Computed values

At the r2SCAN on r2SCAN+rVV10 geometries level, intact adsorbed imidazole on Ru(0001) surface with a 1/4 ML p(2×2) oxygen adlayer in hcp hollow sites (coverage 0.99 per nm²) shows a work function Φ of the adsorbate/substrate system of 3.43 eV.
At the ωB97M-V/C-PCM//B3LYP-D4 level, the aqueous cleavage of the Si-Si bond of SiH3-SiH3 (a cluster model of silicon) by two HF (3 further explicit waters, etchant at 1 mol/L, its parts already together, direct path with no adduct) (remark: this method missed its lab check; the change with temperature is unreliable) shows a lg(k/s⁻¹) per bond from Eyring theory at 80 °C and c(preassociated etchant) = 1 mol/L of -7.6.
At the DD-RSH-CAM level, a K interstitial in zircon-type HfSiO4 shows a K–O nearest-neighbour bond length for charge +1 of 2.21 Å.
According to harmonic transition-state theory on rev-vdW-DF2, the reaction BH3* → BH2* + H* on Mo(110) precovered with 10.7 O per nm² (1.12 nm² cell) (remark: this method missed its lab check on clean surfaces' barriers; the layer has a lower arrangement that the search missed; the barrier may be far too high, as the path may not begin at the reactant's lowest pose; the layer rearranges into a higher form than its reference, and a lower one may exist; the barrier may be too low, as DFT didn't follow the whole path; any barrier to entering the layer is left out) has a base-10 logarithm of the reaction probability per incident gas molecule at 300 °C, if not blocked by the layer of 0.0.